Computed values

[r2SCAN on HSE06 geometries] 4H-SiC, C(i)-Ti(Si) complex, 4H polytype, charge +1, spin 1/2, on the quasi-cubic site of Si, about Cs symmetry, nucleus: C with 1 C at 1.29 Å, 1 Si at 1.78 Å and 1 Ti at 2.07 Å, part of the defect, 1.29 Å from the atom with the most spin (remark: this charge is never the stable one; in a test radical the isotropic part was over 25% off the all-electron value): A_iso(¹³C) = -2.04 MHz, b(¹³C) (where A∥ = a + 2b) = 16.0 MHz